Formula, Space group, Case, Theory, Bulk modulus [GPa]
ZrNbC₂, P3̄m1, -, PBEsol, 276
Hg₆SSe₂Te₃, Pmm2, on the lattice of Cd6SSe2Te3, PBEsol, 52
B₂PSb, I4̄2d, -, PBEsol, 135
ordered Cd₀.₂Hg₀.₈Se₀.₄Te₀.₆, I4̄m2, -, SG4, 44
V₃W₆Mo₂, C2/m, -, PBEsol, 284
ScHf₂As, Cmcm, -, r²SCAN, 111
AsSeF, P21, -, rVV10, 21
ordered HgS₀.₂Se₀.₂Te₀.₆, R3m, -, PET-OMAD-S (machine-learned potential), 44
NaYIn₂I₆, R3, -, PBEsol, 14
Ag₂PbTe₃, Cmc2₁, -, SevenNet-0 (machine-learned potential), 31
ordered YSc₀.₅Al₀.₅N₂, Pmmm, -, PET-MAD-S 1.6 (machine-learned potential), 173
Nb₁₀PdPt, C2/m, -, r²SCAN, 192
Sr₂PdLiAs₂, P6̄m2, -, PET-MAD-S 1.6 (machine-learned potential), 55
ordered W₀.₅Mo₀.₅N, P6̄m2, -, PET-OMat-S (machine-learned potential), 354
LaLiCdAs2, P3m1, -, PET-OMAD-S (machine-learned potential), 60
Fe2NiZnN, P4/mmm, -, PBEsol, 198
NbMnCoPt, Pmmm, -, LDA, 266
Ta₅NbC₃, P31m, -, PET-OMAD-S (machine-learned potential), 223
Sr2PbSb2, Cmc21, -, PBEsol, 32
Ta3MnFe2, P4/mmm, -, r²SCAN, 222
Zr6RuRh, I4/mmm, -, PBEsol, 128
LaHgSbS, R3̄m, -, MACE-MPA-0 (machine-learned potential), 51
Pt3PdNi4, Pmm2, -, PET-OMat-S (machine-learned potential), 206
MnRh₂Ga, Fm3̄m, -, r²SCAN, 194